BaBiO2Cl (Cmcm) by PBEsol → formation energy from the elements -2.08 eV per atom
HfZrTiMnAl3 (P3m1) by SevenNet-l3i5 (machine-learned potential) → formation energy from the elements -0.31 eV per atom
In2CuO4 (P4/ncc) by SevenNet-0 (machine-learned potential) (remark: not the ground state) → formation energy from the elements -1.25 eV per atom
Hg7SeTe6 (R3m) by mBEEF (remark: doubtful: it includes the strain energy of another functional's geometry) → formation energy from the elements -0.24 eV per atom
LaYInZn (F-43m) by rev-vdW-DF2 → formation energy from the elements -0.43 eV per atom
NdNiSi3 (I4mm) by r2SCAN → formation energy from the elements -0.60 eV per atom
Zr3S2Se4 (P-3m1) by LAK (remark: doubtful: it includes the strain energy of another functional's geometry) → formation energy from the elements -1.59 eV per atom
Y6SbO12 (R-3) by SevenNet-l3i5 (machine-learned potential) → formation energy from the elements -3.11 eV per atom
TiCoSi (P6_3mc) by LAK → formation energy from the elements -0.51 eV per atom
BaCu2Se2 (I4/mmm) by WC → formation energy from the elements -0.89 eV per atom
NaCaCO3F (P-6m2) by SevenNet-0 (machine-learned potential) → formation energy from the elements -2.41 eV per atom
Hg3Al3S3IBr2 (P31m) by SOGGA → formation energy from the elements -0.68 eV per atom
NbPt (P2/m) by PET-OMat-S (machine-learned potential) → formation energy from the elements -0.64 eV per atom
NbPdSi (I4mm) by r2SCAN+SOC → formation energy from the elements -0.41 eV per atom
RhAgCu4 (P4/mmm) by HSE06 → formation energy from the elements 0.08 eV per atom
Sc6Sb2PS3 (C2/m) by LDA → formation energy from the elements -1.69 eV per atom
BaSrMg2SiGe (Imm2) by r2SCAN → formation energy from the elements -0.55 eV per atom
CaAu2Ag2 (I4/mmm) by PBEsol → formation energy from the elements -0.34 eV per atom
Cd5S2Te3 (I-4m2) by LAK → formation energy from the elements -0.72 eV per atom
MgCdHg2Se4 (Pm) by HSE06 → formation energy from the elements -0.69 eV per atom
CuNiGaAl (P4mm) by PBEsol → formation energy from the elements -0.35 eV per atom
SrPt3Si2 (P6/mmm) by HSE06 (remark: doubtful: it includes the strain energy of another functional's geometry) → formation energy from the elements -0.94 eV per atom
Zr2CN4 (P-3m1) by PET-OMAD-S (machine-learned potential) → formation energy from the elements -1.22 eV per atom
Hf5S (C2/m) by HSE06 → formation energy from the elements -0.28 eV per atom